DFT results

## Ti₃Pt₂Au [P4/mmm], on the lattice of Sc3Pt2Au
OFR2 results
N(E) within ~0.2 eV of EF: 1.226 states/eV per atom
spin polarization around the Fermi energy: 38.90 %
maximum spin magnetic moment on a single atom: 0.828 μB